crystal & symmetry & system & theory & remark & result \\
\hline
InGaSb2 & R3m & neutral Sb-on-Ga antisite (site 1 of 2), 32-atom cell & HSE06 & - & density of states within about 0.4 eV of the Fermi level 0.118 states/eV per atom \\
In5N2As2Sb & R3m & (11-20) surface, 8.0 Å film & r²SCAN & - & ionization potential 4.77 eV \\
Sc$_5$GeTe$_4$ & No. 87 & - & HSE03 & - & density of states within about 0.2 eV of the Fermi level 0.525 states/eV per atom \\
Mg$_6$Si$_2$SO & No. 12 & - & vdW-DF2 & doubtful: it relaxed to a cell whose proportions differ from the given one's by over 8% & computed band gap 0.00 eV \\